{"formula": "boron nitride", "sg": "F-43m", "case": "substitutional Zn on the B site, total magnetic moment 1 μB for q = 0 and 0 μB for q = -1", "xc": "r2SCAN + one-dimensional multiphonon theory with HSE06 coupling", "remark": "from an extrapolated curve; near or past the s-wave limit, so it only shows fast capture; such values missed their lab check badly, and real capture can be far faster", "direct multiphonon capture cross-section at 300 K (hole capture at charge -1) [cm²]": 4.7e-14}
{"formula": "O/Ru(10-11) penetration TS", "case": "adsorbed oxygen at 4.5 atoms per nm² (3 per cell), only the most loosely bound atom going subsurface, between its most favorable sites on the surface and at most 2.15 Å below it", "xc": "rev-vdW-DF2", "vibrational frequency of O in the fixed host (lower of two modes across the path) [cm⁻¹]": 534, "vibrational frequency of O in the fixed host (higher of two modes across the path) [cm⁻¹]": 695}
{"formula": "MgO", "sg": "Fm-3m", "case": "Ni on Mg's site, net spin 0 μB at charge +2 and 1 μB at charge +1", "xc": "HSE06 + one-dimensional multiphonon theory", "remark": "other routes probably dominate; depends on where the coupling is taken; such values missed their lab check badly, and real capture can be far faster", "direct multiphonon capture cross-section at 300 K (hole capture at charge +1) [cm²]": 2e-23, "direct multiphonon capture cross-section at 150 K (hole capture at charge +1) [cm²]": 1.7e-24, "direct multiphonon capture cross-section at 450 K (hole capture at charge +1) [cm²]": 8.2e-23, "direct multiphonon capture coefficient at 300 K (hole capture at charge +1) [cm³/s]": 1.6e-16, "activation energy of the capture cross-section near 300 K (hole capture at charge +1) [eV]": 0.09}
{"formula": "Ni2Al3", "sg": "P-3m1", "case": "La migration by the vacancy mechanism, on Al's site, paired with a vacancy of Al", "xc": "RPBE on r2SCAN geometries", "remark": "not checked against measurements; activation energies built on it missed their lab check", "migration barrier (within the (001) plane) [eV]": 2.57, "upper bound on the migration barrier (in all three dimensions) [eV]": 3.32, "top of the highest hop in which the guest moves (above the lowest guest-vacancy pair) [eV]": 2.57}
{"formula": "amorphous Ga-Zn oxide (Ga:Zn = 5:1)", "case": "Ga atom (bonded to 4 O; 2.92 Å from the defect) at an O vacancy holding one H (charge +1; as H on metal; the missing O was bonded to 3 Ga; nearest metals Ga at 1.7 Å, Ga at 2.3 Å, Ga at 2.5 Å, Ga at 2.9 Å and Ga at 3.3 Å)", "xc": "DFT-r2SCAN", "remark": "not checked against measurements; a learned potential made the glass; without the cell's charged background, about 0.2 eV higher per unit of positive charge; with the core hole its sign may differ", "initial-state Ga 1s binding-energy shift (relative to its element's mean in the defect-free film) [eV]": 0.01, "initial-state Ga 1s binding-energy shift (relative to the same atom without the defect) [eV]": 0.07}
{"formula": "W5Si3", "sg": "I4/mcm, no. 140", "case": "N at a vacancy of W near W on Si's site, replacing one 8h Si atom", "xc": "r2SCAN + defect scattering theory", "remark": "not checked against measurements; spin-orbit coupling would change it", "residual resistivity in the dilute limit (averaged over directions) [μΩ cm per at.%]": 89.7, "residual resistivity in the dilute limit (along a) [μΩ cm per at.%]": 87.8, "residual resistivity in the dilute limit (along c) [μΩ cm per at.%]": 93.6}
{"formula": "oxygen interstitial defect in amorphous In-Ga-Zn oxide of metal composition In:Ga:Zn = 2:1:3", "case": "at a site where it rests at charge 0 as a peroxide ion, with O bonded to Zn at 1.95 Å, Zn at 2.13 Å, In at 2.24 Å, and O bonded to Zn at 2.02 Å, Ga at 2.16 Å, Zn at 2.47 Å", "xc": "HSE06 (relaxed in HSE06)", "remark": "a learned potential made the glass; not checked against measurements, and a related check on crystals missed; the RPA puts such levels lower in energy; one site in one model", "transition level below conduction band (0/-2) [eV]": 0.85}
{"formula": "non-crystalline In-Zn oxide of metal composition In:Zn = 5:1", "case": "In atom (neighbours O at 2.11, 2.16, 2.19 and 2.24 Å; H at 1.78 Å; nearest metal In at 3.17 Å; 1.78 Å from the defect) at an O vacancy holding two H (charge +2; as one H on metal and a hydroxyl; the missing O was bonded to 3 In; nearest metals In at 2.0 Å, In at 2.3 Å, In at 2.7 Å, Zn at 2.8 Å and In at 3.5 Å)", "xc": "LAK ΔSCF on r2SCAN geometries", "remark": "not checked against measurements; a learned potential made the glass; without the cell's charged background, about 0.2 eV higher per unit of positive charge", "core-level In 3d binding-energy shift (relative to its element's mean in the defect-free film) [eV]": 0.33}
{"formula": "cubic Y2O3", "sg": "Ia-3", "case": "vanadium (V, which isn't a vacancy) on Y's site, on the Y site with 6 O neighbours at a mean 2.28 Å, net spin 1 μB at charge +1 and 2 μB at charge 0", "xc": "DD-r2SCAN", "remark": "such values missed their lab check", "vertical emission energy if radiative (electron capture at charge +1) [eV]": 2.57, "vertical photoionization energy (electron release from charge 0) [eV]": 5.13}
{"formula": "a 2-atom Mg cluster on β-Si3N4(10-10) with 4.5 NH2 and 4.5 NH per nm²", "case": "unreacted with the surface", "xc": "rev-vdW-DF2", "remark": "the same calculation in r2SCAN+rVV10 missed its lab check", "energy of the heaped or upright form less the flat-lying form [eV]": -0.07}
{"formula": "adsorbate-free θ-phase TaN(0001) ending in Ta", "case": "etch step NF3(g) → 2 F (each on 3 Ta) + NF (on 3 Ta) (NF3 breaking its N-F bond), 0.89 nm^2 surface supercell", "xc": "rev-vdW-DF2//r2SCAN+rVV10", "remark": "not checked against measurements; the surface is metastable, as it has a lower form", "reverse barrier [eV]": 10.85}
{"formula": "aqueous conversion of [WF(OH)3(H2O)2] (distorted octahedral, triplet) to [WOF(OH)(H2O)3] (octahedral, singlet)", "case": "mass-balanced with liquid-phase water", "xc": "PBE0-D3(BJ)/SMD//B3LYP-D4 with no outer waters", "remark": "not checked against measurements", "standard Gibbs energy change at 25 °C [kJ/mol]": 51.6}
{"formula": "bare Pt(111)", "case": "ordered monolayer of the phosphonic acid C18H39O3P (R-PO(OH)2 → RPO3* + H2, R = octadecyl), 4.28 molecules per nm², 2 per cell", "xc": "optB88-vdW on rev-vdW-DF2 geometries", "remark": "this kind of calculation missed its lab check; such changes were mostly too negative; noisy by about 0.05 eV", "change in work function on coating [eV]": -1.47}
{"formula": "ordered Sc0.125Al0.875N", "sg": "Cm, no. 8", "case": "point defect Pd_i, atomically ordered alloy", "xc": "DD-RSH-CAM", "remark": "a lower state may be missing; not converged with the cell's size; this method missed its lab check on levels", "zero phonon line (electron capture at charge +1) [eV]": 3.72, "relaxation energy (electron capture at charge +1) [eV]": 0.87, "mean phonon energy (electron capture at charge +1) [meV]": 71, "classical barrier to nonradiative capture (electron capture at charge +1) [eV]": 2.33, "emission peak if radiative (electron capture at charge +1) [eV]": 2.85, "emission width at 300 K (electron capture at charge +1) [eV]": 0.62}
{"formula": "diamond-cubic Ge", "sg": "Fd-3m", "case": "Nb on Ge's site, neutral, 1 unpaired electron, Nb relaxed off the site, like an interstitial beside a vacancy, 1e20 defects/cm³", "xc": "HSE06 (partly with r2SCAN force constants) + T-matrix and Boltzmann transport", "remark": "the same calculation in r2SCAN missed its lab check; leaves out scattering by the defect's spin or reorientation; rough, as its electronic state depends on the k-points", "lattice thermal conductivity at 300 K (with only the defect's mass change) [W/(m K)]": 64.5, "lattice thermal conductivity at 300 K (with only the defect's force-constant change) [W/(m K)]": 30.9}
{"formula": "wurtzite ZnO", "sg": "P63mc", "case": "Ru on Zn's site, net spin 0 μB at charge +2 and 1 μB at charge +1, in a metastable form at charge +1", "xc": "DFT-HSE06", "transition level above valence band (+2/+1) [eV]": 1.82, "transition level below conduction band (+2/+1) [eV]": 0.72}